r2SCAN gives substitutional Al on the Zr site in monoclinic O2Zr (P21/c, no. 14) (charge -1, atom: Zr with 7 O at 2.06 to 2.31 Å, 3.6 Å from the defect) a net Bader charge on Zr in the ground state of 2.65 e and a shift in the QTAIM atomic charge of Zr from its value in the defect-free crystal of -0.01 e.

r2SCAN predicts that substitutional Au on the Hf site in ordered Hf0.5Zr0.5O2 (Pc, no. 7) (polar orthorhombic phase, Hf and Zr in alternate (001) planes, charge -3, atom: Zr with 7 O at 2.04 to 2.31 Å and 1 Au at 2.84 Å, 2.8 Å from the defect) has a net Bader charge on Zr in the ground state of 2.60 e and a shift in the QTAIM atomic charge of Zr from its value in the defect-free crystal of -0.07 e.